Simulation summary

LDA (VWN) run on Pd7In (space group I4/mmm) finished: DOS within ~0.2 eV of EF = 1.303 states/eV per atom
hybrid DFT (HSE06) run on NbTi2AlB (space group P4/mmm), on the lattice of HfTi2AlB finished: DOS within ~0.2 eV of EF = 0.475 states/eV per atom
r²SCAN+rVV10 run on GeSe (space group Cmcm) finished: DOS within ~0.2 eV of EF = 0.079 states/eV per atom
r²SCAN+rVV10 run on Pt3Zn (space group P-6m2) finished: DOS within ~0.2 eV of EF = 0.795 states/eV per atom, average Fermi velocity = 4.981 10⁵ m/s
DFT (r2SCAN) run on VTiCN (space group R3m), at 7.5 GPa finished: DOS within ~0.2 eV of EF = 0.397 states/eV per atom, average Fermi velocity = 4.500 10⁵ m/s
TPSS run on MgAl2Te4 (space group I422) finished: DOS within ~0.2 eV of EF = 0.065 states/eV per atom
HISS run on Mo2Si3C5 (space group R3m) finished: DOS within ~0.2 eV of EF = 0.213 states/eV per atom
MS2 run on Si4CGe3 (space group P-4m2) finished: DOS within ~0.2 eV of EF = 0.023 states/eV per atom
DFT (PBEsol) run on TiV2Ru (space group F-43m), at 6 GPa finished: DOS within ~0.2 eV of EF = 1.081 states/eV per atom, average Fermi velocity = 3.986 10⁵ m/s
DFT (PBEsol) run on Lu3YO (space group Pm-3m), at 0.5 GPa finished: DOS within ~0.2 eV of EF = 1.133 states/eV per atom
WC run on Li3YSb2 (space group P-3m1) finished: DOS within ~0.2 eV of EF = 0.066 states/eV per atom
DFT (LDA) run on InAlPSb (space group R3m), on the lattice of GaAlPSb finished: DOS within ~0.2 eV of EF = 0.116 states/eV per atom